Calculated properties

CF3⁺ + CHF2CH2 + 2e⁻ fragmentation channel of gas-phase CF3CH2CHF2 under electron impact, parent molecule: 1,1,1,3,3-pentafluoropropane by B2GP-PLYP-D3(BJ)//ωB97X-D3(BJ) (remark: this method's mean absolute error is over its lab check's limit) → thermodynamic threshold energy at 0 K 13.20 eV
amorphous SiO2 with 4.1 F per nm², reaction BuSH → SBu* + H* (by S-H scission, opening one of the surface's Si-O bonds; BuSH = butanethiol), 1.45 nm² cell by rev-vdW-DF2//r²SCAN+rVV10 (remark: r2SCAN+rVV10 missed its lab check on barriers; an unconfirmed saddle; one patch of a glass that a learned potential made; the slab has a lower form) → activation barrier from the adsorbed state 1.56 eV, transition-state energy relative to the separated reactants 1.00 eV
hydrogen-terminated silicon (111) surface with a single hydrogen atom on every outermost silicon atom, ordered monolayer of the alkyne C10H18 (Si-H* + R-C≡CH → Si-CH=CHR*, R = octyl), 5.21 molecules/nm², 2 per cell by rev-vdW-DF2 (remark: this kind of calculation missed its lab check; such tilts were far too large) → avg. tail tilt vs. surface normal 40.5 degrees
gaseous GaMe2(NMe2)⁻, doublet, anion of: (dimethylamido)dimethylgallium by ωB97X-D3(BJ) (remark: the ion is at best metastable) → zero-point energy 4.112 eV
one N atom on free-standing pristine monolayer 1H-MoS2 by rev-vdW-DF2 on r²SCAN+rVV10 geometries (remark: r2SCAN+rVV10 missed the one such barrier measured; bonds of the sheet break open; partly strain, at r2SCAN+rVV10's lattice constant) → ΔE from the free atom to the saddle point for through-sheet diffusion -0.28 eV, energy relative to ½ N2 (at the transition state for passing through) 4.84 eV
wurtzite-structure GaN with 33.3% of its cation sites occupied by La, film orientation (0001), 0% biaxial strain, Ga32La16N48 simulation cell, one quasi-random structure by LDA (remark: not checked against measurements) → squared thickness-mode coupling factor k_t² 3.3 %
bare (100)-oriented TiN surface, ordered monolayer of the thiol C12H10S (R-SH → RS* + ½ H2, R = biphenyl-4-yl), 4.48 molecules/nm², 2 per cell by optB88-vdW on rev-vdW-DF2 geometries (remark: not checked against measurements) → per-molecule reaction energy ΔE_r (from the uncoated surface and gaseous reactant, ΔE_r < 0 favorable) -2.04 eV
CN adsorbed on CH3C-precovered Rh(111) with 5.0 CH3C per nm², simulation cell of 1.01 nm² in the surface plane by rev-vdW-DF2 → net Bader charge of the adsorbate -0.58 e, Δφ on adsorption 0.50 eV, maximum harmonic vibrational wavenumber of the adsorbate 1876 cm^-1
gas-phase ion-pair formation e⁻ + Nb(NtBu)Br → Nb(NtBu)⁺ + Br⁻ + e⁻ by r²SCAN-D4//ωB97X-D3(BJ) (remark: not checked against measurements) → thermodynamic threshold energy at 0 K 7.27 eV
H2O/diamond(100)-(2×1) with one H on every dimer atom, coverage 0.99 × 10¹⁴ cm⁻², molecular state by RPBE-D3//r²SCAN+rVV10 (remark: not checked against measurements) → E_ads (negative for stable adsorption) -0.15 eV
GaN(10-10), with one F on each top Ga and one H on each top N, band of the N-H stretch of hydrogen-bonded NH bonded to three Ga (6 modes per cell), lateral cell size 1.0 nm² by PBEsol → ⟨d⟩ of the stretching bonds 1.039 Å
gaseous ZrF4(PMe3), name: tetrafluoro(trimethylphosphine)zirconium by B2GP-PLYP-D3(BJ)//ωB97X-D3(BJ) (remark: not checked against measurements; the ion is at best metastable) → VDE of the anion 0.83 eV
amorphous Ga-Zn-O with Ga:Zn = 2:1, O atom (neighbours Ga at 1.85 Å (which has 3 O), Ga at 1.86 Å (4 O), Zn at 1.90 Å (4 O); 2.89 Å from the defect) at an O vacancy (charge +1; the missing O was bonded to 2 Ga and 1 Zn; nearest metals Ga at 1.6 Å, Zn at 2.0 Å, Ga at 2.5 Å, Zn at 2.9 Å and Ga at 3.1 Å) by LAK on r²SCAN geometries (remark: a learned potential made the glass; this form is never the stable one in HSE06) → s-orbital spin population in the atom's PAW sphere 0.005 electrons, p-electron spin moment of the atom within its PAW sphere 0.045 electrons
the aqueous equilibrium [Sb(OH)4]⁻ + C4H6O6 ⇌ [Sb(C4H3O6)(OH)]⁻ + 3 H2O, ligand, in any protonation state: L-tartrate by r²SCAN-D4/SMD//B3LYP-D4 with no outer waters (remark: not checked against measurements, and ωB97M-V/SMD's mean absolute error on binding constants is 8.1 log units) → log K at 25 °C 14.9
gas-phase silylation Ru(C2H5)Cp(CO)2 + Si2H6 → Ru(SiH3)Cp(CO)2 + SiH3CH2CH3 by r²SCAN-D4//ωB97X-D3(BJ) (remark: not checked against measurements) → Δ_rH(298 K) -111.5 kJ/mol
an isolated pair of neutral Ca and Br atoms, lowest electronic state found, relative to the separate atoms by scalar-relativistic Hartree-Fock (remark: not checked against measurements) → pair potential V(r) at r = 2 Å 0.593 eV, pair potential V(r) at r = 2.2 Å -1.858 eV
wurtzite aluminum nitride (P6_3mc, hexagonal), Zr_{Al}, lowest-energy configuration for each charge state by HSE06 (remark: not checked against measurements) → relaxation volume for q = -1, E_F at the VBM 10.9 Å3, charge-state -1 relaxation volume, Fermi level pinned to the conduction band edge 3.9 Å3, ∂E^f/∂ε_biax, (001) plane, tensile ε > 0, q = -1, E_F = VBM -396 meV/%, rate of change of formation energy with axial tensile strain, stress applied along [100] only, charge -1, electron chemical potential at the valence band maximum -141 meV/%
reaction CO* → C* + O* on Al/Ni-terminated NiAl(110) precovered with 8.5 CO per nm², simulation cell of 0.94 nm² in the surface plane by harmonic transition-state theory on rev-vdW-DF2 (remark: this method missed its lab check on clean surfaces' barriers; the surface itself rearranges; the barrier may be too high, as the path starts above the reactants' lowest state; the saddle has no imaginary mode on a rigid slab; the saddle is mainly another motion than the bond's breaking) → log10(k_rev/s⁻¹) at 300 °C, per site at unit coverages -3.4
Mo(111) slab with a NO adsorbate layer, simulation cell of 1.2 nm² in the surface plane by rev-vdW-DF2 (remark: at best metastable in rev-vdW-DF2) → mean adsorption energy per adsorbate at 6.7 per nm² (negative values mean binding) -3.49 eV
clean Ge(001)-(2×1) under +1.5% biaxial strain, reaction SiH4(g) → SiH3* + H* (dissociative adsorption) at the two atoms of one dimer (bare Ge and bare Ge), 2.64 nm² slab cell by HSE06-D3(BJ)//r²SCAN+rVV10 (remark: not checked against measurements) → pre-reaction adsorption energy, negative when bound -0.48 eV, overall reaction energy, from the separated reactants to the product -1.60 eV
formation of the Ta(OH)⁺/F⁻ ion pair in electron collisions with free TaF(OH) molecules by ωB97M-V//ωB97X-D3(BJ) (remark: not checked against measurements; a ground state's spin is unsure) → thermodynamic threshold energy at 0 K 10.15 eV
rutile TiO2 with 1 Ba for Ti and 1 O vacancy in 12 formula units, lowest arrangement found, stress-free, space group P1, the ideal rutile cell's axes a ≤ b, single domain at 0 K and fixed strain by PBEsol (remark: the same calculation in r2SCAN+rVV10 missed its lab check; the rutile cell is probably only metastable; the rutile cell is partly reconstructed; the rutile cell can't hold a distortion that may lower it; the cell is polar, so this may be a frozen ferroelectric's response; undoped rutile TiO2 comes out much too soft) → mean static dielectric constant ε_0 79.7, static relative permittivity along the a axis 61.0, static dielectric tensor component ε_bb 67.3, static relative permittivity along the c axis 111
IrGa2 (Cmcm, orthorhombic), at the r2SCAN equilibrium geometry, lattice constants ordered a < c < b by r²SCAN with spin–orbit coupling → G/A (ballistic) across (111) 0.534 ×10¹⁵ S/m²
adsorbate-free monoclinic HfO2(001) surface, ordered monolayer of the phosphonic acid C11H25O3P (R-PO(OH)2 → RPO3H* + H*, R = undecyl, H* on a surface anion), 2.53 molecules/nm², 2 per cell by rev-vdW-DF2 (remark: this kind of calculation missed its lab check; protons moved, so the layer isn't quite the equation's product; includes a rearrangement of the surface) → film thickness from the topmost atom of the uncoated substrate to the topmost atom of the monolayer, ignoring hydrogen 8.4 Å
adsorbate-free Cu(100) surface, ordered monolayer of the thiol C6H6S (R-SH → RS* + ½ H2, R = phenyl), 3.94 molecules/nm², 2 per cell by rev-vdW-DF2 (remark: this kind of calculation missed its lab check; without the metal adatoms that real thiolates bind; such tilts were far too large) → avg. tail tilt vs. surface normal 11 degrees
gas-phase EI fragmentation Sn(CF3) + e⁻ → [CF3]⁺ + Sn + 2e⁻ by B2GP-PLYP-D3(BJ)//ωB97X-D3(BJ) (remark: not checked against measurements; an atom's spin-orbit lowering may be too small) → thermodynamic threshold energy at 0 K 11.34 eV
Ru(0001) (clean surface), tetrakis(tert-butoxo)hafnium adsorbed on a full inhibitor layer of butylphosphonic acid (bound by BuPO3H2 → PC4H10O3* + ½ H2; 5.7 per nm²), less one molecule per cell,, lateral cell area: 1.57 nm² by r²SCAN+rVV10 (remark: not checked against measurements; the reference layer relaxed to a lower form) → energy change on adsorption of the intact molecule (negative if bound) -0.88 eV
amorphous Si3N4 with areal densities of 4.3 × 10¹⁴ NH2/cm² and 4.3 × 10¹⁴ NH/cm², F atom (in F5Mo; bonded to Mo; F-Mo 1.92 Å) of reacted MoF6 (split into F5Mo (on N) and F (on Si)), adsorbed at a surface density of 0.86 × 10¹⁴ per cm² by r²SCAN+rVV10 (remark: one small patch, and a learned potential made the glass; the surface is metastable, as it has a lower form; other products may be lower) → perpendicular height above the outermost heavy atom of the adsorbate-free substrate 1.7 Å
MgO (Fm-3m), cleavage on the (100) plane, cut between atomic planes 2.10 Å apart, with Mg and O outermost on both sides by r²SCAN+rVV10 on r²SCAN geometries (remark: not checked against measurements) → relaxed work of separation W_sep in the 1×1 surface cell (both surfaces combined) 2.58 J/m^2, unrelaxed work of separation (both surfaces combined) 2.62 J/m^2, maximum traction under rigid separation (estimated at the r2SCAN peak-traction opening) 21.0 GPa
Si dangling bond (backed by three O) with added H near the interface of SiO2 on Si(001) (model 4), 3.3 Å into the a-SiO2 from interface 1 by HSE06 (remark: one site in one model; its depth differs with its charge; a lower structure may be missing; this method missed its lab check) → E_b vs. free H atom (E_F = E_V of Si, positive if bound) 3.40 eV, binding energy relative to an isolated H atom with the Fermi level at Si midgap (positive = bound) 3.97 eV
thermal ALD of iridium on Ir(211) from cyclopentadienylbis(ethylene)iridium(I) with consecutive O3 and H2 pulses, doses: 10 Pa for 2 s then 100 Pa for 10 s then 100 Pa for 10 s, with 5 s purges by a mean-field microkinetic model on r²SCAN+rVV10//rev-vdW-DF2 (worse than guessing on published processes) (remark: this model missed its lab check; every site acts as a step edge in the model; the precursor already loosens a ligand as it lands; the model has no sink for the precursor's carbon, so any that stays limits growth; no sign that the precursor is stable; the window has gaps) → highest temperature of the ALD window, scanned from 50 to 400 °C 400 °C
beta-Mn-type Mo3Al2C, r2SCAN-relaxed structure by r²SCAN with spin–orbit coupling + Boltzmann transport with a constant relaxation time (remark: the same calculation in r2SCAN missed its lab check on Hall coefficients for a constant mean free path) → ordinary Hall coefficient R_0 in the weak-field limit at 295 K (negative for electron-like carriers) 10.8 ×10⁻¹⁰ m³/C